We ran PBEsol at r2SCAN's lattice on a pair made of substitutional Al on the Y site and the O vacancy in cubic Y2O3 (charge +2, C1 symmetry) (remark: the structure may be metastable in r2SCAN) and found that its interatomic distance d_Al–O from the defect Al, averaged over 4 adjacent O atoms is 1.848 Å.
We ran PBEsol at r2SCAN's lattice on Al on Zn's site next to Cu on Zn's site in wurtzite ZnO (P63mc) (charge +1, Cs symmetry) and found that its interatomic distance d_Al–O from the defect Al, averaged over 4 adjacent O atoms is 1.800 Å.